Calculated properties

W2CoIrSi2 (space group R-3m), on the lattice of W2CoNiSi2; HSE03; calculated energy band gap 0.0 eV
Be2S4SeZn3 (space group I-4m2); HSE06 hybrid DFT; calculated energy band gap 3.9 eV
C3Mo2Ta4 (space group P3m1), on the lattice of Ta4Cr2C3; r2SCAN meta-GGA; calculated energy band gap 0.0 eV
Mn3N (space group P6_322), -1.6% biaxial strain in the (10-10) plane; HSE06 hybrid DFT; calculated energy band gap 0.0 eV
CSe2 (space group Cmce), at 1.5 GPa; DD-r²SCANH; calculated energy band gap 2.6 eV
Al2As3Ga2N (space group P-4m2), on the lattice of In2Al2NAs3; HSE06 hybrid DFT; calculated energy band gap 0.7 eV
SnNbMoS6 (space group P3m1); SOGGA; calculated energy band gap 0.0 eV
Hg3MgS2Se2 (space group R3m), +1% biaxial strain in the (0001) plane; HSE06 hybrid DFT; calculated energy band gap 0.5 eV
chalcopyrite CuGaS2 (space group I-42d), +1.5% uniaxial strain along [100], other dimensions held; HSE06 hybrid DFT; calculated energy band gap 2.1 eV; vs experiment: unstrained CuGaS2 (chalcopyrite, I-42d): band gap = 2.43 eV (direct)
W4GaGeC2 (space group P-6m2); TM; calculated energy band gap 0.0 eV
stannite-type Cu2SiTe4Zn, +1.6% biaxial strain in the (001) plane; M06-HF; calculated energy band gap 5.7 eV; vs experiment: unstrained Cu2SiTe4Zn (stannite, I-42m): band gap = 1.47 eV (300 K, direct)
Al2Ge2H12N2 (space group P2_1/c); HSE06 hybrid DFT; calculated energy band gap 4.4 eV
Ti6SnBi2 (space group P-62m), on the lattice of Zr6SnBi2; HISS; calculated energy band gap 0.0 eV
Li7Rh (space group Fm-3m), +1.12% shear strain between [001] and [110]; HSE06 hybrid DFT; calculated energy band gap 0.0 eV
AsC2MgTa4 (space group P-6m2); HSE06 hybrid DFT; calculated energy band gap 0.0 eV
Al5Pt2Ti (space group P2/m); r2SCAN meta-GGA; calculated energy band gap 0.0 eV